DFT results

1. BiZnF₆ (space group P4/m): r²SCAN+rVV10, for the best-conducting or the mean polarisation interband onset energy (interband ε₂ = 1, best-conducting or average polarisation) 0.74 eV, lowest plasmon energy for the most conductive or the average polarisation 1.98 eV
2. K₂PdP₂ (space group Cmcm): r2SCAN meta-GGA ρ_calc 3.33 g cm⁻³, decomposition energy (negative if stable) 207 meV/atom, cohesive energy of the solid 2.95 eV per atom, density of states at the Fermi level 0.54 per eV per atom; vs expt.: density = 3.142 g/cm³ (K2PdAs2 type, X-ray)
3. Hg₄Sb₄O₅Br₆ (space group P2₁/c): r²SCAN with independent particles and HSE06's gap, at long wavelengths long-wavelength birefringence in the independent-particle approximation 0.330, independent-particle refractive index in the long-wavelength limit 2.12
4. PtCd4 (space group Im-3m): r2SCAN meta-GGA magnetic moment per atom 0.0 Bohr magnetons per atom
5. Sc₂Hf₂N₂S₃ (space group R-3m), wavelength: 633, thickness: 10: r²SCAN, from the optical spectrum plasma frequency ωp of the free electrons 1.83 eV
6. Hg2InSe3I (space group P21): r²SCAN+rVV10, averaged at 300 K average hole effective mass 0.84 m_e
7. LiGaTeS (space group Pna2₁): r2SCAN meta-GGA magnetic moment per atom 0.0 Bohr magnetons per atom
8. Nb2Ni (space group I4/mcm): r2SCAN meta-GGA mean atomic volume 16 Å³/atom
9. K₃Cu₃P₂ (space group R-3m): r²SCAN+rVV10 orientation-averaged dn/dp 44.56 10⁻³ per GPa, max. stress optical coefficient (SOC) 103.8 per TPa, maximum acousto-optic figure of merit M2 for longitudinal waves 188.89 10⁻¹⁵ s³/kg, largest Brillouin scattering figure of merit n⁷p²/ρv 1785.1 10⁻⁹ m² s/kg
10. HoScB₄ (space group P6/mmm): phonons alone in r²SCAN, at 300 K electron mean free path λ at 300 K (r2SCAN) 10.7 nm
11. ordered PbZr₀.₅Ti₀.₅O₃ (space group I4mm): r2SCAN meta-GGA mh* along the heaviest direction 1.09 m_e, splitting between the top two valence bands at the VBM 0.62 eV, minimum energy separation to the next conduction band for states near the CBM 0.17 eV, minimum VB1–VB2 splitting over states near the VBM 0.50 eV
12. ordered Hf₀.₅Ti₀.₅F₄ (space group Cmmm): r²SCAN+rVV10 minimum optical vibrational frequency -83 cm^-1, ω_max(Γ) with LO–TO splitting 806 cm^-1
13. Zr₃Si₂ (space group P4/mbm): PBEsol, Reuss's bound at 300 K bulk modulus in the Reuss approximation at 300 K calculated with the PBEsol functional 136.8 GPa
14. La₂BeN₂ (space group I4/mmm): r²SCAN+rVV10 decomposition energy (negative if stable) 41 meV/atom, density of states at the Fermi level 0.45 per eV per atom
15. SbI (antimony monoiodide) (space group C2/m): HSE06 hybrid DFT theoretical direct band gap 1.31 eV
16. AgBiS₂ (silver bismuth sulfide) (space group R-3m): r²SCAN+rVV10 magnetic moment per atom 0.0 Bohr magnetons per atom
17. AsOCl (arsenic oxychloride) (space group P2₁): r2SCAN meta-GGA maximum zone-center phonon frequency without the nonanalytic correction 778 cm^-1, Raman shift of the strongest line from 120 to 400 cm⁻¹ 323 cm^-1, differential Raman cross-section per unit volume of the most intense peak between 120 and 400 cm⁻¹ 1250.8 10⁻⁹ per cm and steradian, differential Raman cross-section per unit volume summed over all non-LO lines between 120 and 400 cm⁻¹ 1534.2 10⁻⁹ per cm and steradian, integrated intensity of the strongest Raman peak between 120 and 400 cm⁻¹ relative to the whole spectrum 52 %
18. Pd₅InGe (space group P4/mmm), wavelength: 1550, thickness: 10: r2SCAN meta-GGA minimum plasma frequency over polarization directions 5.19 eV, reflectance at 1550 nm 63 %, plasmonic FOM (−Re ε/Im ε) at 1550 nm 0.12, lightness L* 84, CIE a* 0.00, CIELAB yellow-blue coordinate b* 3
19. PbGaI₅ (space group P4/n): r²SCAN+rVV10, averaged at 300 K average hole effective mass 0.44 m_e
20. Mn₃SeS₂ (space group Imm2): r²SCAN+rVV10 (remark: or more) mh* along the heaviest direction 50 m_e
21. Ba₂ScVO₆ (space group Fm-3m): r2SCAN meta-GGA enthalpy of formation -3.2 eV per atom
22. cubic perovskite sodium tantalate: r2SCAN meta-GGA optical permittivity ε_opt 4.64
23. CsLi₂TlCl₄ (space group P-4m2): DD-r²SCANH with spin-orbit coupling offset of the lowest direct gap above the band gap computed with DD-r²SCANH 0.26 eV
24. KNaSe₂S (space group P2₁): r²SCAN+rVV10 lowest optical phonon frequency at Γ 45 cm^-1, ω_max(Γ) with LO–TO splitting 373 cm^-1